Simulation summary

Fe₂CoPt (space group P4mm); MACE-MPA-0 (machine-learned potential); average volume per atom 13 Å^3/atom
ScTiN₂ (space group P4mm); PET-OMat-S (machine-learned potential); ΔE_f -1.9 eV atom⁻¹